DFT results

Task: estimate the r2SCAN on HSE06 geometries result for Al on Ge's site in α-quartz GeO2 (space group P3121) (charge +1, spin 1, about C2 symmetry, nucleus: Ge with 4 O at 1.71 to 1.86 Å, 1.86 Å from the atom with the most spin, mean of 2 alike) (remark: the isotropic part lacks core polarization).
Answer: a$_{iso}$(⁷³Ge) 6.01 MHz and ⁷³Ge axial hyperfine parameter b (defined by A∥ = a + 2b) 0.19 MHz

Task: estimate the HSE result for C on Ge's site next to a vacancy of Ge in diamond-cubic Ge (space group Fd-3m) (at the measured lattice, charge -1, spin 1/2, about Cs symmetry, nucleus: Ge with 4 Ge at 2.44 to 2.48 Å, 3.55 Å from the atom with the most spin) (remark: sensitive to the k-mesh; the isotropic part lacks core polarization).
Answer: a$_{iso}$(⁷³Ge) -13.9 MHz and ⁷³Ge axial hyperfine parameter b (defined by A∥ = a + 2b) -2.74 MHz

Q: What does DD-PBE0 on HSE06 geometries give for a Fe atom occupying a Si lattice site in zinc-blende SiGe (an ordered alloy, charge -2, spin 2, about Td symmetry, nucleus: Ge with 3 Si at 2.38 to 2.39 Å and 1 Fe at 2.43 Å, 2.43 Å from the atom with the most spin, mean of 4 alike) (remark: the isotropic part lacks core polarization)?
A: The a$_{iso}$(⁷³Ge) is -6.45 MHz and the ⁷³Ge axial hyperfine parameter b (defined by A∥ = a + 2b) is -1.23 MHz.